Mo segregated to a substitutional site at the Σ5 (210)[001] STGB in fcc Cu, one Mo atom per 0.14 nm² of GB area, tension normal to the GB at 0 K, lateral lattice parameters fixed, 30-site bicrystal, minimum width 3.6 Å, GB spacing 12 Å, strain relative to the length of the clean bicrystal | r2SCAN | distance between the Cu-Mo neighbours that the load stretches most (at the highest stress): 3.53 Å | radius of the largest void, to the nearest nucleus (at the highest stress): 2.4 Å | largest lateral slip between neighbouring atoms (at the highest stress): 0.1 Å